Computed values

- ScIn3S6 [R3]: Boltzmann equation in r2SCAN+rVV10 wave-like tunneling fraction of the lattice thermal conductivity at 300 K from the Boltzmann transport equation with r2SCAN 8.00 %, ratio of largest to smallest principal lattice thermal conductivity at 300 K from the phonon Boltzmann equation at the r²SCAN level 1.19, lattice thermal conductivity along the least conductive direction at 300 K (BTE, r2SCAN) 2.83 W/(m·K), r2SCAN BTE mode-averaged phonon linewidth normalized by frequency at 300 K 2.80 %, isotropic average of the lattice thermal conductivity tensor at 300 K (Boltzmann transport, r2SCAN meta-GGA) 3.00 W/(m·K)
- rhombohedral InGeSe [R-3m]: Boltzmann equation in r2SCAN+rVV10 wave-like tunneling fraction of the lattice thermal conductivity at 300 K from the Boltzmann transport equation with r2SCAN 0.36 %, ratio of largest to smallest principal lattice thermal conductivity at 300 K from the phonon Boltzmann equation at the r²SCAN level 8.42, lattice thermal conductivity along the least conductive direction at 300 K (BTE, r2SCAN) 1.93 W/(m·K), r2SCAN BTE mode-averaged phonon linewidth normalized by frequency at 300 K 0.59 %, r²SCAN+rVV10 κl,avg at T = 300 K and grain size d = 20 nm 2.67 W/(m·K)